Calculated properties

crystal & symmetry & case & theory & remark & result \\
\hline
In$_{2}$AlSb$_{3}$ & I$\bar{4}$m2 & - & PBE & - & calculated minimum direct band gap 0.242 eV \\
PbGeS2Se2 & - & sheet, +1.6% biaxial strain in its plane & PBE & - & calculated bandgap energy 0.00 eV \\
WTiGe$_{2}$ & Pmm2 & - & r2SCAN+rVV10 & - & calculated bandgap energy 0.00 eV \\
LaPt$_{2}$GeAs & Pmm2 & - & PBEsol & - & DOS near E$_{F}$ (about ±0.2 eV) 0.518 states/eV per atom \\
IrCu$_{2}$ & P$\bar{3}$m1 & - & PBE & without LO-TO splitting & maximum zone-center phonon frequency (no LO-TO splitting) 238 cm^-1 \\
AuAg & P63/mmc & - & PBE+rVV10L & - & atomic volume 20.9 Å^3/atom \\
Ba$_{4}$Ti$_{3}$O$_{10}$ & Cmce & - & PBEsol & - & atomic volume 13.6 Å^3/atom \\
Gd$_{2}$Co$_{2}$AlAs & P4mm & - & PET-OMat-S (machine-learned potential) & - & G$_{Hill}$ 32.65 GPa; Hill Young's modulus E$_{H}$ 81.59 GPa; elastic stiffness constant C$_{11}$ 103.4 GPa; elastic stiffness constant C$_{12}$ 10.58 GPa; elastic stiffness constant C$_{13}$ 46.16 GPa; elastic stiffness constant C$_{33}$ 76.50 GPa \\
BN & Fmm2 & uniaxial strain ε = -1% along [001] & rev-vdW-DF2 & - & longest N bond length in the first coordination shell 1.447 angstrom; mean ε$_{trans}$ 0.003 % \\
Sn$_{2}$NbTiO$_{6}$ & I4mm & (001) in-plane biaxial strain of +3%, no out-of-plane cell relaxation & PBEsol & - & mean distance to the closest neighbouring atom 2.027 angstrom; distance from oxygen to the closest atom in its first coordination shell 1.776 angstrom; longest O bond length in the first coordination shell 2.069 angstrom \\
HfGeO$_{4}$ & Cmmm & +5.4% shear, axes [001] and [100] & BLYP & - & E$_{strained}$ − E$_{unstrained}$ 16.11 meV atom⁻¹; shear stress σ$_{s}$ 8.197 GPa \\
Y$_{2}$Pt$_{2}$AsSb & R3m & - & PBE & - & volumetric mass density 9.137 g/cc; mean distance to the closest neighbouring atom 2.794 angstrom; lattice parameter a 4.619 angstrom; lattice constant c 22.57 angstrom; average As-site bond length (4 nearest neighbors) 2.830 angstrom \\
InAlPSb & P3m1 & (11$\bar{2}$0) plane strained biaxially by -3% & PET-MAD-S 1.6 (machine-learned potential) & - & atomic volume 26.3 Å^3/atom \\
Ti$_{2}$NbVN$_{4}$ & Pmmm & - & r2SCAN & - & longest N bond length in the first coordination shell 2.176 angstrom \\
SnGeSSe & - & two-dimensional (2D) nanosheet, +2% in-plane biaxial strain & LAK & doubtful & CBM depth below vacuum 3.39 eV \\
HfV$_{3}$Si$_{8}$ & Amm2 & uniaxial strain ε = -0.75% along [001] & rSCAN & - & atomic volume 13.8 Å^3/atom \\